compound; symmetry; functional; result
Nb2FeB2; Cmmm, No. 65; r2SCAN; "worst-axis resistivity scaling figure of merit ρ0 × λ 25.7 ×10⁻¹⁶ Ω m²; degree of spin polarization of the current -10 %"
Ti4C2AsSe; P-6m2; r2SCAN; worst-axis resistivity scaling figure of merit ρ0 × λ 25.7 ×10⁻¹⁶ Ω m²
Mo2Mn3Fe; P6_3/mmc, No. 194; r2SCAN; "worst-axis resistivity scaling figure of merit ρ0 × λ 20.3 ×10⁻¹⁶ Ω m²; degree of spin polarization of the current -2 %"
LaZnGa2Al; I-4m2, No. 119; r2SCAN; worst-axis resistivity scaling figure of merit ρ0 × λ 24.0 ×10⁻¹⁶ Ω m²
Nb2Ga5; P4/mbm, No. 127; r2SCAN; worst-axis resistivity scaling figure of merit ρ0 × λ 23.0 ×10⁻¹⁶ Ω m²
La6Cu2Ag; Immm; r2SCAN; worst-axis resistivity scaling figure of merit ρ0 × λ 34.0 ×10⁻¹⁶ Ω m²
Ni15Al4Sn; P4/mmm; r2SCAN; "worst-axis resistivity scaling figure of merit ρ0 × λ 23.9 ×10⁻¹⁶ Ω m²; degree of spin polarization of the current 18 %"
Sr2InBiP; P2_1/m, No. 11; r2SCAN+rVV10; worst-axis resistivity scaling figure of merit ρ0 × λ 80.0 ×10⁻¹⁶ Ω m²
BaPt2Bi2; P21/m; r2SCAN+rVV10; worst-axis resistivity scaling figure of merit ρ0 × λ 42.5 ×10⁻¹⁶ Ω m²
Mo4P3; Pnma, No. 62; r2SCAN; worst-axis resistivity scaling figure of merit ρ0 × λ 65.2 ×10⁻¹⁶ Ω m²
La3AuN; P4/mbm, No. 127; r2SCAN+rVV10; worst-axis resistivity scaling figure of merit ρ0 × λ 20.7 ×10⁻¹⁶ Ω m²
SrGa6; P4/mmm, No. 123; r2SCAN; worst-axis resistivity scaling figure of merit ρ0 × λ 39.8 ×10⁻¹⁶ Ω m²